Calculated properties

SnCaSr (P4/nmm) / r2SCAN / Sr-site V_zz: 1.33 ×10²¹ V/m² / η_Q(Sr): 0.00 / magnitude of the Sr quadrupole coupling constant: 9.79 MHz / highest Sr NQR frequency: 1.63 MHz / Ca-site V_zz: 0.057 ×10²¹ V/m² / η_Q(Ca): 0.00
AgCuHf4 (P4/mmm) / r2SCAN / Cu-site V_zz: -4.63 ×10²¹ V/m² / η_Q(Cu): 0.00 / magnitude of the Cu quadrupole coupling constant: 24.6 MHz / highest Cu NQR frequency: 12.3 MHz / Ag-site V_zz: -5.89 ×10²¹ V/m² / η_Q(Ag): 0.00